First-principles data

With r2SCAN, we obtain for SnAl2BaO6 in P4/mmm, No. 123 an average DOS within approximately ±0.2 eV of the Fermi level of 0.132 states/eV per atom.
With MS-B86bl, we obtain for Zr6Ge2N in P-31m, No. 162 ((11-20) in-plane biaxial strain of -2%) an average DOS within approximately ±0.2 eV of the Fermi level of 0.710 states/eV per atom.
Calculations on In3Au3Ni3Pd in P3m1, No. 156 with PBEsol yield an average DOS within approximately ±0.2 eV of the Fermi level of 0.513 states/eV per atom.
With AM05, we obtain for Ni2RuAgC in P4/mmm, No. 123 an average DOS within approximately ±0.2 eV of the Fermi level of 1.139 states/eV per atom.